First-principles data

Compound	Symmetry	System	Method	Remark	Surface formation energy [J m-2]
TiNi6Ge	P4/mmm	(111) surface, no spin	r2SCAN	-	2.4
monoclinic HfO₂	-	(11-1) surface plane	r2SCAN	-	1.3
hexagonal GaSn₃Zr₅	P6₃/mcm, hexagonal	(0001) surface plane	r2SCAN	-	1.7
monoclinic C₅Gd₄Ni₃	C2/m, monoclinic	(001) surface plane	r2SCAN	-	1.4
tetragonal Pd₉Sb₂Zn	P4/mmm, tetragonal	(113) surface plane	PBEsol	-	1.4
monoclinic Ga₄Hf₂Ti₃	P2₁/c, monoclinic	(120) surface plane	r2SCAN	-	2.1
orthorhombic Ga₂MgN₄Sn	Pmn2₁, orthorhombic	(100) surface plane	r2SCAN	-	1.8
tetragonal AcNbO₄	I4₁/a, tetragonal	(114) surface plane	r2SCAN	-	0.9
hexagonal LaRh₆Sb₄	P-6m2, hexagonal	(10-11) surface plane	r2SCAN	-	1.2
weberite CrF₇Na₂Ni	-	(013) surface plane	r2SCAN	-	0.8
hexagonal HfMn₆Sn₆	P6/mmm, hexagonal	(10-10) surface plane	RPBE	-	1.0
Cu3As	I-43d	(211) surface	PBEsol	-	1.1
monoclinic Ag₄Ge₂HgS₇	Cc, monoclinic	(10-1) surface plane	r2SCAN+rVV10	-	0.5
AgZn3GaS5	C2221	(101) surface	r2SCAN	-	0.5
rhombohedral Ag₃BiSe₃	R3c, rhombohedral	(02-21) surface plane	r2SCAN+rVV10	perhaps lowered by a distortion	0.5
orthorhombic In₂O₅Sn	Pnma, orthorhombic	(013) surface plane	r2SCAN	-	1.0
monoclinic Au₂Sb₂Tl	C2/m, monoclinic	(310) surface plane	r2SCAN+rVV10	-	0.7
rhombohedral Au₅In	R32, rhombohedral	(01-12) surface plane	r2SCAN	-	0.8
orthorhombic HfTi₂	Cmcm, orthorhombic	(311) surface plane	r2SCAN	-	2.0
orthorhombic CaGeO₃ perovskite	-	(021) surface plane	r2SCAN	-	1.3
chalcopyrite BeSnAs2	I-42d	(116) surface	r2SCAN	-	0.9
tetragonal GeHg₂P₄Si	I-4, tetragonal	(100) surface plane	r2SCAN	-	0.8
cubic PtSbY	F-43m, cubic	(111) surface plane	r2SCAN+rVV10	may be polar	1.7
orthorhombic Au₂Mg₃Pd₃	Pbam, orthorhombic	(041) surface plane	r2SCAN	-	1.2
Cu3Nb2O8	P-1	(112) surface	r2SCAN+U	-	0.8
DyHf4O2N4	Cmcm	(010) surface	r2SCAN	-	1.6
WAl5	P6322	(10-11) surface	r2SCAN	-	1.6
AuCu II	-	(114) surface plane	RPBE	-	0.9
NaNd3MnTi3O12	P1	(001) surface	r2SCAN	may be polar	1.2
tetragonal Hf₂NbSi₂	P4/mbm, tetragonal	(210) surface plane	r2SCAN	-	2.6
trigonal Al₂Ge₂La	P-3m1, trigonal	(10-12) surface plane	r2SCAN	-	0.8
tetragonal Ge₂Mn₂Th	I4/mmm, tetragonal	(001) surface plane	r2SCAN	-	1.5